Calculated properties

[PBEsol+D3] monoclinic MgCd2ZnTe4 (Cm): energy of formation = -0.44 eV/atom
[DFT (LDA)] IBrCl2 (P-1): energy of formation = -0.52 eV/atom
[AM05] CaPdGa2Ge (I4mm) (remark: doubtful: it includes the strain energy of another functional's geometry): energy of formation = -0.61 eV/atom
[DFT (r2SCAN)] Ba2Rh2Si (R-3m): energy of formation = -0.58 eV/atom